Simulation summary

Compound, Space group, Method, Remark, Formation energy [eV atom⁻¹]
Co2Se3, P21/m, PBEsol, -, -0.4
PtUSb, P63/mmc, MACE-MPA-0 (machine-learned potential), -, -0.5
ZrNi2Sb, P63/mmc, PBEsol, -, -0.6
Sn2TaS2Se4, C2/m, r2SCAN+rVV10, doubtful: it includes the strain energy of another functional's geometry, -0.6
Zn2PtSc3, P-3m1, PET-OMat-S (machine-learned potential), -, -0.7
Cs4HfO4, C2/m, MACE-MPA-0 (machine-learned potential), -, -1.8
IrNi2AgO6, R3, r2SCAN+rVV10, doubtful, -0.8
Zr2HfN, Cmmm, RPA@r2SCAN, -, -0.9
ordered Ca3Si0.5Ge0.5O, P4/mmm, BEEF-vdW, -, -1.5
Ga2InBP4, R3m, PBEsol, -, -0.1
HgLi2Br4, Ama2, HSE06, -, -1.2
ordered LaP2O4Br0.5Cl0.5, I4/mmm, MS0, doubtful: it includes the strain energy of another functional's geometry, -1.5
NiCu2Ru5, R-3m, r2SCAN, -, 0.4
Pt3Y2Ca, P4/mmm, RPA@r2SCAN, -, -1.1
Ni5S, C2/m, RPA@r2SCAN, doubtful: it includes the strain energy of another functional's geometry, 0.0
Ir3MoSi5, P3m1, r2SCAN, -, -0.5